Computed values

Within rev-vdW-DF2, palladium at the platinum position (next to 6 Te) in mitrofanovite Pt₃Te₄ (16.7% Pd doping) is found to have a DOS near E_F (about ±0.4 eV) of 0.346 states/eV per atom.

intermetallic La₃Pt₂NiIn₃ (#189) was studied in HSE06, where its DOS near E_F (about ±0.2 eV) equals 0.665 states/eV per atom.

The (100) surface of intermetallic Ba₂Au₅Ga (#107) (9.8 Å thick film) was studied in HSE06, where its calculated band-gap energy equals 0.0 eV.

Within HSE06, vanadium at the silicon position in zircon-type HfSiO₄ (on 1 of 8 sublattice sites) is found to have a calculated HOMO-LUMO gap of 2.705 eV, a net μ_spin per cell of 1 μ_B and a max. atomic spin moment m_s of 0.764 μ_B.

In2B2As3Sb (Cm) was studied in PBEsol, where its DOS near E_F (about ±0.4 eV) equals 0.226 states/eV per atom.

The (110) surface of SrCa2Au3 (P4/mmm) (12.9 Å film) was studied in PBEsol, where its calculated band-gap energy equals 0.0 eV.

Within OFR2, Nb2V3Ru (Cmmm) (remark: doubtful: it includes the strain energy of another functional's geometry) is found to have a formation energy from the elements of -0.1 eV/atom.

The (101̄0) surface of intermetallic Ti₂FeAl₃ (#194) (8.7 Å thick film) was studied in PBEsol, where its WF equals 4.0 eV.

The (101̄0) surface of Pb₂CdSTe₂ (#164) (11.3 Å thick film) was studied in HSE06, where its IP equals 4.9 eV.

A (100) film of intermetallic YPd₂Ga (thickness ~7 Å, Al replacing the outermost Ga atoms) was studied in PBEsol, where its mean nearest-neighbour (NN) spacing equals 2.601 Å, its thickness excluding van der Waals radii equals 6.038 Å and its distance from a substituent to the closest unsubstituted atom of the slab equals 2.533 Å.

Within PBEsol, the (010) surface of Ga₂AlPAs₂ (#44) (7.9 Å thick film) is found to have a conduction band minimum below the vacuum level of 4.2 eV.

Sn substituting for Zr in ZrO2 (P42/nmc) (1 in 16) was studied in PBEsol, where its substitution energy equals 5.7 eV.

Bi substituting for Se in Ag2InBSe4 (I-4) (1 in 16) was studied in r2SCAN+D3(BJ)-ATM, where its net μ_spin per cell equals 1 μ_B.

Within rev-vdW-DF2, the neutral silicon self-interstitial in Sn₃Ge₃Si (#44) (28 atoms per supercell) is found to have a DOS near E_F (about ±0.4 eV) of 0.198 states/eV per atom.

zinc titanium oxide (ZnTiO₃) (#2) was studied in PBEsol, where its formation energy from the elements equals -2.4 eV/atom. In the lab, ZnTiO3 (R-3) shows a formation enthalpy of -309.1 kcal/mol (298 K).

Within PBEsol, the (110) surface of iron silicide (Fe₅Si) (#123) (7.9 Å thick film) is found to have a DOS near E_F (about ±0.2 eV) of 1.065 states/eV per atom, a spin polarization near the Fermi level of 0.25 % and a max. atomic spin moment m_s of 2.663 μ_B.

Within HSE06, bismuth at the tellurium position in Pb₆S₅Te (#10) (on 1 of 4 sublattice sites) (remark: doubtful: it includes the strain energy of another functional's geometry) is found to have a substitution energy of 1.9 eV.

Within HSE06, intermetallic Mg₂PtSn (#194) (remark: doubtful: it includes the strain energy of another functional's geometry) is found to have a formation energy from the elements of -0.7 eV/atom.

Within HSEsol, the (001) surface of MgHf5Ir6 (Immm) (19.6 Å film) is found to have a calculated band-gap energy of 0.0 eV.

A neutral missing zinc atom in intermetallic CaZn₄Al₂ (#139) (28 atoms per supercell) was studied in r2SCAN, where its DOS near E_F (about ±0.4 eV) equals 0.325 states/eV per atom.

Within r2SCAN, a neutral interstitial hydrogen atom in copper rhodium fluoride (CuRhF₆) (#148) (32-atom host supercell, chemical potentials taken from the elemental phases) is found to have a formation energy E_f of -1.1 eV.

Within r2SCAN+SOC, a neutral Au vacancy (next to 6 Ba and 1 Pt) in Ba6PtAu2Zn (R3) (30-atom cell) is found to have a DOS near E_F (about ±0.4 eV) of 0.839 states/eV per atom.

Within r2SCAN+rVV10, ZrNiIr (Imma) (remark: doubtful: it includes the strain energy of another functional's geometry) is found to have a ΔH_mix relative to ZrNi₂ (Fd3̄m) and ZrIr₂ (Fd3̄m) of -105.4 meV atom⁻¹.

Within TM, tin at the aluminum position (site 2 of 3) in intermetallic MoAl₅ (#182) (on 1 of 30 sublattice sites) (remark: doubtful: it includes the strain energy of another functional's geometry) is found to have a substitution energy of 0.8 eV.